{"compound": "low-density non-crystalline SiO₂", "system": "one Cl2 molecule, at one cell's bottleneck, in a ring of 10 Si and 10 O atoms, centred 2.78 Å from the nearest atom of the undisturbed glass, closest contact Cl to O 2.86 Å", "method": "transition-state theory on r2SCAN+rVV10", "remark": "not checked against measurements; the glass is a bond-switching model; may hold only below about 10^3 Pa; uncertain by an order of magnitude or more; a real film may be far more permeable", "decadic logarithm of the gas permeability coefficient in mol·m⁻¹·s⁻¹·Pa⁻¹ for that cell at infinite dilution and 25 °C": -14.5}